First-principles data

A neutral Cu-on-As antisite in CuAsO4 (I-4) (24-atom cell) was studied in HSE06, where its theoretical largest gap near EF equals 1.822 eV, its theoretical HOMO-LUMO gap equals 1.822 eV, its total spin moment ms of the cell equals 4 μB and its largest single-site spin moment (m_max) equals 0.839 μB.

A (10-10)-oriented surface of Ta2NbC3 (P-3m1, no. 164) (8.2 Å slab) was studied in PBEsol, where its work function φ equals 4.28 eV.

Within GAM, K2PbMo2O8 (R-3m) is found to have a hole eff. mass (directional harmonic avg.) of 1.178 mₑ.

Ir3Co (R-3m, no. 166) was studied in HSE06, where its theoretical energy band gap equals 0.00 eV.

Within PBEsol, the (11-20) surface of KTlCl2 (R3m) (4.3 Å film) is found to have an electron affinity (EA) of 1.69 eV.

A (010)-oriented surface of Ca2MgWN4 (Pmn21, no. 31) (12.8 Å slab) was studied in HISS, where its theoretical minimum direct energy gap equals 2.802 eV.

Within HISS, Sr4Sb2N (I4/mmm, no. 139) is found to have a density of states within about 0.2 eV of the Fermi energy of 0.509 states/eV per atom.

Within r2SCAN, Au_Zn in LaZnC (C2/m, no. 12) (1 in every 8 substituted) is found to have a density of states within about 0.4 eV of the Fermi energy of 0.665 states/eV per atom.

Within r2SCAN+rVV10, As_S (site 6 of 8) in Ta2WMoS8 (P3m1, no. 156) (1 in every 32 substituted) is found to have a density of states within about 0.4 eV of the Fermi energy of 0.402 states/eV per atom.

Within GAM, a (001)-oriented surface of FePd5Cu6 (Immm, no. 71) (5.7 Å slab) is found to have a net magnetization of 0.32 Bohr magnetons per atom.

A (010)-oriented surface of PtNi4CuAl4 (Amm2, no. 38) (5.7 Å slab) was studied in r2SCAN, where its γ_surf equals 1.98 J m-2.

Bi_Se (site 4 of 7) in Ta2Mo2SSe7 (Pm, no. 6) (1 in every 14 substituted) was studied in rVV10, where its density of states within about 0.4 eV of the Fermi energy equals 0.545 states/eV per atom.

A neutral Cr interstitial in CrVP2O8F2 (P-1) (28-atom cell) was studied in r2SCAN, where its total spin moment ms of the cell equals 12 μB and its largest single-site spin moment (m_max) equals 2.904 μB.

Hf6TeS (I222, no. 23) was studied in optPBE-vdW, where its enthalpy of formation equals -0.48 eV per atom.

Neutral S_P in NiPS (Pca21, no. 29) (24-atom host supercell, chemical potentials taken from the elemental phases) was studied in rMS-RPBEl (remark: doubtful: it includes the strain energy of another functional's geometry), where its defect formation enthalpy ΔHf equals 0.68 eV.

Within r2SCAN+D3(BJ), neutral N_i in VIr7 (Fm-3m, no. 225) (cell size N_atoms = 32) is found to have a density of states within about 0.4 eV of the Fermi energy of 0.714 states/eV per atom.

Within optB88-vdW, TiW6 (R-3m, no. 166) is found to have a density of states within about 0.4 eV of the Fermi energy of 0.470 states/eV per atom.

Within GAM, Ba2SrCaS4 (Cmmm, no. 65) is found to have a hole eff. mass (directional harmonic avg.) of 0.628 mₑ, a Voigt–Reuss–Hill shear modulus of 27.60 GPa, a Young's modulus E in the Hill approximation of 68.47 GPa, a maximum phonon frequency at Γ (simulation cell) of 258.4 cm^-1, a ΔE_mix vs. Cmmm Sr3CaS4 and Cmmm Ba3CaS4 of 35.23 meV/atom and a ν (Hill average) of 0.240.

Within HSE06, Ru_Ta (site 2 of 2) in orthorhombic Ta3N5 (1 in every 18 substituted) is found to have a substitution energy E_sub of 6.07 eV.

A neutral Lu vacancy in LuB2C (Pbam) (32-atom cell, from the pure elements) was studied in MS0 (remark: doubtful: it includes the strain energy of another functional's geometry), where its defect formation enthalpy ΔHf equals 3.64 eV.

Pb_Sb (4-fold site) in Sr2Ag4BiSb3 (P-4m2, no. 115) (1 in every 12 substituted) was studied in r2SCAN+SOC (remark: doubtful: it includes the strain energy of another functional's geometry), where its substitution energy E_sub equals 0.07 eV.

Within r2SCAN+D3(BJ)-ATM+SOC, a neutral N vacancy (site 2 of 3) in ScHf4N5 (R-3m) (30-atom cell) is found to have a density of states within about 0.4 eV of the Fermi energy of 0.275 states/eV per atom.

Co3PdNi2 (P4/mmm, no. 123) was studied in EAM (force field), where its Voigt–Reuss–Hill shear modulus equals 64.11 GPa, its Young's modulus E in the Hill approximation equals 171.4 GPa, its elastic modulus C11 equals 277.3 GPa, its elastic modulus C12 equals 95.68 GPa, its elastic modulus C13 equals 155.5 GPa and its elastic modulus C33 equals 206.2 GPa.

ScIn2Te4 (C2/m, no. 12) was studied in r2SCAN+rVV10, where its density of states within about 0.4 eV of the Fermi energy equals 0.437 states/eV per atom.